Computed values

According to DFT-PBEsol, W2Os4GaSn (P4/mmm) has a lattice constant a of 2.872 Å, a lattice constant c of 7.294 Å, a density of 18.18 g/cm³, a mean distance to the nearest neighbour of 2.717 Å, a mean distance from Ga to its 8 nearest neighbours of 2.753 Å and a mean distance from Sn to its 8 nearest neighbours of 2.753 Å.

At the SCAN+rVV10 level, a neutral Ru-site vacancy (V<sub>Ru</sub>) in tetragonal In<sub>2</sub>Ru (P4/mmm, tetragonal) (24-atom cell, In-rich) (remark: doubtful: it includes the strain energy of another functional's geometry) shows a formation energy of -0.1 eV.

At the DFT-PBEsol level, LaSc2Al2 (P4/mbm) shows an elastic constant C33 of 129.3 GPa, an elastic constant C44 of 54.26 GPa, a Poisson's ratio (Hill average) of 0.218, a longitudinal speed of sound in a polycrystal of 5.513 km/s, a transverse speed of sound in a polycrystal of 3.309 km/s and an elastic Debye temperature of 387.4 K.

At the AM05 level, Pb7S2Se2Te3 (P-1) shows a hole mass (harmonic mean over directions) of 0.122 m_e.

According to DFT (r2SCAN), the (110) face of tetragonal Pd<sub>2</sub>ZrLa (P4/mmm, tetragonal) (9.5 Å film) has a mean distance to the nearest neighbour of 2.804 Å, a distance between the film's outermost nuclei of 7.628 Å and a shortest distance between two atoms of 2.643 Å.

According to DFT (r2SCAN), rhombohedral Pb<sub>3</sub>Mg<sub>2</sub>S<sub>3</sub>Se<sub>2</sub> (R-3m, rhombohedral) has a hole mass (harmonic mean over directions) of 0.265 m_e.

According to hybrid DFT (HSE06), a neutral O interstitial in InAl5P2Sb4 (P1) (36-atom cell) has a calculated widest gap near the Fermi level of 1.243 eV and a calculated gap between filled and empty levels of 1.243 eV.

According to hybrid DFT (HSE06), triclinic Nb<sub>4</sub>Ta<sub>2</sub>As<sub>3</sub>P<sub>3</sub> (P1, triclinic) has a density of states within about 0.4 eV of the Fermi level of 0.138 states/eV per atom.

According to DFT (r2SCAN), a neutral Ru-site vacancy (V<sub>Ru</sub>) in tetragonal PtRuO<sub>4</sub> (I4<sub>1</sub>md, tetragonal) (24-atom cell) has a density of states within about 0.4 eV of the Fermi level of 0.477 states/eV per atom.

According to PET-OMat-S (machine-learned potential), PdAuCu2In4Sn8 (C2/m) has a bulk modulus of 48 GPa.

According to DFT-PBEsol, substitutional Zn on the Ni site (Zn<sub>Ni</sub>) in cubic NiIr<sub>7</sub> (Fm-3m, cubic) (1 in 4) has a density of states within about 0.4 eV of the Fermi level of 1.074 states/eV per atom, a spin polarisation near the Fermi level of -5.54 %, a net spin moment of the cell of 6.292 μB and a largest spin moment on one atom of 0.902 μB.

According to hybrid DFT (HSE06), substitutional W on the In site (W<sub>In</sub>) in rocksalt InTe (1 in 16) has a substitution energy of 2.2 eV.

At the MS0 level, the (110) face of cubic Li<sub>2</sub>NaSb (Fm-3m, cubic) (16.7 Å film) shows an electron affinity of 2.6 eV.

At the AM05 level, rhombohedral InCdPS (R3m, rhombohedral) shows a calculated band gap of 0.8 eV.

According to HSE06+D3(BJ), neutral H at an interstitial site (H<sub>i</sub>) in triclinic AuSb<sub>2</sub>F<sub>12</sub> (P-1, triclinic) (30-atom cell) (remark: doubtful: the average over energy may be far from the value at the Fermi level itself, and can even change the other way) has a density of states within about 0.4 eV of the Fermi level of 0.171 states/eV per atom.

According to r2SCAN+D3(BJ), the (100) face of tetragonal Y<sub>2</sub>Ba<sub>2</sub>Ge<sub>2</sub>O (I4/mmm, tetragonal) (11.6 Å film) (remark: doubtful: it includes the strain energy of another functional's geometry) has a surface energy of 1.2 J/m2.

At the DFT (r2SCAN) level, Cd substituting for Cu in Pt3AgCu2Al2 (Pmmm) (1 in 8) shows a lattice constant a of 3.938 Å, a lattice constant b of 4.027 Å, a lattice constant c of 7.229 Å, a mean distance from the doped site to its 12 nearest neighbours of 2.805 Å and a change in volume per atom of 1.952 %.

At the DFT-PBEsol level, substitutional Sb on the Se site (Sb<sub>Se</sub>) in a sheet of In<sub>2</sub>S<sub>2</sub>Se (11.1% Sb) shows a work function of 5.9 eV.

According to DFT-PBEsol, the (010) surface of Hg3Se2Te (Cc) (13.3 Å film) has an electron affinity of 4.8 eV.

According to r2SCAN+D3(BJ)-ATM, the (100) surface of ScHfTaO6 (P42nm) (9.6 Å film) has an ionization energy of 8.1 eV.

At the PBEsol+SOC level, tetragonal Cu<sub>2</sub>PtCo (P4mm, tetragonal) shows a density of states within about 0.2 eV of the Fermi level of 0.711 states/eV per atom, a largest spin moment on one atom of 1.651 μB and a largest orbital moment on one atom, in size of 0.056 μB.

At the r2SCAN+SOC level, tetragonal Zn<sub>3</sub>Pd<sub>4</sub>Mg (P4/mmm, tetragonal) shows a formation energy of -0.6 eV/atom.

At the DFT (r2SCAN) level, the (010) surface of LiSbS (P21/m) (6.5 Å film) (remark: doubtful: the cells may differ in a second way, such as a distortion that only some of them made, so their differences needn't come from the stated change) shows a surface energy of 0.5 J/m2.

At the DFT (r2SCAN) level, a neutral Ta-site vacancy (V<sub>Ta</sub>) (next to 2 Al and 12 Ta) in tetragonal AlTa<sub>8</sub> (I4/mmm, tetragonal) (27-atom cell) shows a density of states within about 0.4 eV of the Fermi level of 0.980 states/eV per atom.